{"compound": "orthorhombic intermetallic TiW5AlCu", "space_group": "Pmm2", "method": "BEEF-vdW", "remark": "doubtful: it includes the strain energy of another functional's geometry", "energy of mixing from TiW5Al2 and TiW5Cu2 in the P-4m2 structure [meV/atom]": 17.04}